{"compound": "C15 NbCo2", "space_group": "Fd-3m, No. 227", "system": "point defect Rh(Co), 1 out of 16", "method": "PBEsol", "near-Fermi-level density of states (DOS, window half-width ≈ 0.4 eV) [states/eV per atom]": 1.504}
{"compound": "Ti8C5", "space_group": "R-3m, No. 166", "system": "point defect Br(C) (site 2 of 3), 1 out of 10", "method": "MS-PBEl", "near-Fermi-level density of states (DOS, window half-width ≈ 0.4 eV) [states/eV per atom]": 0.476}